Simulation summary

β-Si3N4(0001) (OH: 6.0 nm⁻², NH: 6.0 nm⁻²), etch step (*N)2(*NH)Si(OH) + HF(g) + H2O(g) → (*N)(*NH)SiF(OH) + *NH + H2O(g) (HF breaking the Si-N back bond (to *N), with H2O as the proton's relay), periodic slab with a lateral area of 1.50 nm²
functional: HSE06-D3(BJ)//r2SCAN+rVV10
remark: r2SCAN+rVV10 missed its lab check on barriers; a higher saddle may lie on the way; the saddle covers only a later part of the step; the saddle covers only part of the step; the surface is metastable, as it has a lower form
transition-state energy relative to the adsorbed products: 0.69 eV